Calculated properties

Within HSE, trigonal Ta3V2Mo4 (P-3m1) (remark: doubtful) is found to have a density of states within about 0.2 eV of the Fermi level of 0.704 states/eV per atom.
Within DFT-LDA, KCN (R3m) (at 20 GPa) is found to have a volume of 12.2 Å³ per atom.
Within GGA-PBEsol, rhombohedral WCo4NiSi9 (R3m) (-3.6% axial strain along [1-100] at fixed cross-section) is found to have a density of states within about 0.4 eV of the Fermi level of 0.332 states/eV per atom, an energy relative to the unstrained cell of 17.77 meV/atom and a uniaxial stress, positive in tension of -12.52 GPa.
monoclinic HfTaO4 (C2/m) was studied in GGA-PBEsol, where its energy of formation equals -3.07 eV per atom.